Within TASK on r2SCAN geometries, beta-Ga₂O₃ (C2/m) containing 1.6×10²¹ thallium atoms per cubic centimeter in place of 4.17% of its gallium atoms (periodic supercell, dopant charge state q = 0, site next to 6 O, undoped r2SCAN cell parameters, site point group m, SOC not included) (remark: not checked against measurements) is found to have a mean energy of the Tl s level in the conduction band (above the valence band edge) of 4.77 eV, a bottom of the Tl s level in the conduction band (above the valence band edge) of 4.41 eV, a top of the Tl s level in the conduction band (above the valence band edge) of 4.97 eV, a filling of the Tl s level in the conduction band of 0.0 % and a share on Tl of the Tl s level in the conduction band of 37 %.

Within harmonic transition-state theory on r2SCAN+rVV10//rev-vdW-DF2, the surface reaction CH₃CH₂OH(ads) + Cl(ads) → CH₃CH₂O(ads) + HCl(ads) on Rh(111) bearing 6.0 preadsorbed Cl per nm² (in-plane cell area 1.01 nm²) (remark: the same calculation in rev-vdW-DF2 missed its lab check on clean surfaces' barriers; the slab's lower magnetic state isn't used) is found to have a log10 of the forward rate constant in s⁻¹ (200 °C, per site at unit coverages) of -6.0, a log10 of the forward rate constant in s⁻¹ (300 °C, per site at unit coverages) of -2.9, a log10 of the forward rate constant in s⁻¹ (400 °C, per site at unit coverages) of -0.7 and a log10 of the backward rate constant in s⁻¹ (300 °C, per site at unit coverages) of 5.9.

the reaction TaOBr₂(g) + e⁻ → TaBr₂⁻(g) + O(g) was studied in PBE0-D3(BJ)//ωB97X-D3(BJ) (remark: not checked against measurements; a ground state's spin is unsure), where its thermochemical threshold energy at 0 K equals 6.40 eV.

The reaction BuSH → SBu* + H* (by S-H scission; BuSH = butanethiol) on Co(0001), with a full layer of H in fcc hollows (0.84 nm² cell) was studied in optB88-vdW//r2SCAN+rVV10 (remark: r2SCAN+rVV10 missed its lab check on barriers), where its activation barrier (from the adsorbed state) equals 1.05 eV and its transition-state energy (relative to the separated reactants) equals 0.36 eV.

The etch step (*O)2Si(CH3)2 + HF(g) → (*O)SiF(CH3)2 + *OH (HF breaking the Si-O back bond) on amorphous SiO2 with 4.1 Si-CH3 per nm² (at the Si that starts bonded to O at 1.64, O at 1.65, C at 1.84 and C at 1.85 Å, whose 1.65 Å bond breaks, 1.45 nm² cell) was studied in HSE06-D3(BJ)//r2SCAN+rVV10 (remark: not checked against measurements; may include the release of crowding strain; one patch of a glass that a learned potential made; one site of one small amorphous model), where its reaction energy (from the separated reactants to the product) equals -0.24 eV.

An O atom (neighbours Ga at 1.82 Å (which has 4 O), Zn at 1.94 Å (3 O), Zn at 1.96 Å (4 O); 2.62 Å from the defect) at interstitial H (charge -1; as H on metal; nearest metals Zn at 1.7 Å, Zn at 1.8 Å, Zn at 2.9 Å, In at 3.0 Å and Ga at 3.6 Å) in amorphous InGaZnO4 of low density (5.24 g/cm³) was studied in LAK on r2SCAN geometries (remark: such values missed their lab check; a learned potential made the glass; usually not the lowest form at this charge; includes a lasting rearrangement of the glass; the sign means little, as η is near 1), where its quadrupole coupling C_Q of ¹⁷O equals 3.67 MHz and its field-gradient asymmetry η equals 0.83.

thermal ALD of RhAl on Al/Rh-terminated RhAl(110) from Rh(C2H4)2Cp, then Al(CH3)3, then H2 (doses: 10 Pa for 2 s then 100 Pa for 10 s then 100 Pa for 10 s, with 5 s purges) was studied in a mean-field microkinetic model on r2SCAN+rVV10//rev-vdW-DF2 (worse than guessing on published processes) (remark: this model missed its lab check; the model has no sink for the precursor's carbon, so any that stays limits growth; no sign that the precursor is stable), where its highest temperature of the ALD window (scanned from 50 to 400 °C) equals 275 °C.

The reaction AsH3(g) → AsH2* + H* (dissociative adsorption; AsH2 goes to the Ge atom and H to the Sn atom) at neighbouring atoms of two dimers in one row (bare Ge and bare Sn) on bare Ge(001)-2×1 surface (A = 2.56 nm² per surface cell) was studied in rev-vdW-DF2//r2SCAN+rVV10 (remark: r2SCAN+rVV10 missed its lab check on barriers), where its transition-state energy (relative to the separated reactants) equals -0.01 eV and its reverse barrier equals 0.80 eV.

Within r2SCAN+rVV10, the reaction WOCl4 → WOCl3* + Cl* at a full inhibitor layer of butanethiol (bound by BuSH → C4H9* + S* + ½ H2; 2.7 per nm²) on bare W(110) (1.48 nm² cell) (remark: not checked against measurements; the inhibitors move aside, over an unknown barrier) is found to have a reaction energy (from the separated reactants to the adsorbed products) of -2.42 eV.

Within B2GP-PLYP-D3(BJ)//ωB97X-D3(BJ), gaseous Pt(CO)2(NCMe) (name: (acetonitrile)dicarbonylplatinum) (remark: not checked against measurements) is found to have a vertical ionization energy of 8.34 eV, an adiabatic ionization energy of 7.41 eV, an adiabatic electron affinity (the anion is in loosely held pieces) of 0.91 eV and an anion vertical detachment energy (the anion is in loosely held pieces) of 1.35 eV.

Within r2SCAN with HSE06 band edges, Zr on Si's site in diamond cubic Si [Fd-3m] (in the growth that favours it most, with chemical potentials relative to the elements of -1.99 eV for Zr and 0 eV for Si) (remark: not converged with the cell's size; not checked against measurements) is found to have a formation energy with Fermi level at valence band top (charge +1) of 3.69 eV.

Within DFT (r2SCAN), a Zn atom (bonded to 4 O and 1 H; to 4 O without the defect; 2.17 Å from the defect) at an O vacancy holding two H (charge 0; as two H on metals; the missing O was bonded to 3 In; nearest metals In at 1.9 Å, In at 2.2 Å, In at 2.3 Å, Zn at 2.9 Å and Zn at 3.2 Å) in a-In–Ga–Zn–O with cation ratio In:Ga:Zn = 4:2:3 (remark: such values missed their lab check; a learned potential made the glass) is found to have a quadrupole coupling C_Q of ⁶⁷Zn of 23.8 MHz and a field-gradient asymmetry η of 0.72.